IrMgRuSn (110) surface (F-43m, no. 216), 6.7-Å-thick slab / DFT (PBEsol) / surface energy: 1.88 J/m²
CsHgFCl2 (P21/m), (010) surface, 6.7 Å film / DFT (LDA) (remark: doubtful: it includes the strain energy of another functional's geometry) / surface energy: 0.22 J/m²
NScTi (100) surface (Pnma, no. 62), 8.0-Å-thick slab / HSE03 (remark: doubtful: it includes the strain energy of another functional's geometry) / surface energy: 1.79 J/m²
Fe4Ge6Hf (001) surface (I-42m, no. 121), 8.6-Å-thick slab / r²SCAN+rVV10 (remark: doubtful: it includes the strain energy of another functional's geometry) / surface energy: 2.21 J/m²
BaCaGe (100) surface (Pnma, no. 62), 8.5-Å-thick slab / r²SCAN+SOC (remark: doubtful: it includes the strain energy of another functional's geometry) / surface energy: 0.90 J/m²
B2Cr (11-20) surface (R-3m, no. 166), 5.8-Å-thick slab / MACE-MPA-0 (machine-learned potential) / surface energy: 2.83 J/m²
N2OTi6 (10-10) surface (P-31m, no. 162), 17.8-Å-thick slab / DFT (PBEsol) / surface energy: 2.83 J/m²
Al3Cu2Rh (101) surface (P4/mmm, no. 123), 11.4-Å-thick slab / hybrid DFT (HSE06) (remark: doubtful: it includes the strain energy of another functional's geometry) / surface energy: 1.57 J/m²